DFT results

scheelite HfGeO$_4$, ion: O, by: vacancy, directions: 1
functional: r2SCAN (on a learned potential's structures, which DFT didn't relax again where its forces were small, with any size correction from that potential's own relaxations)
migration barrier for O by vacancies along the easiest path: 1.25 eV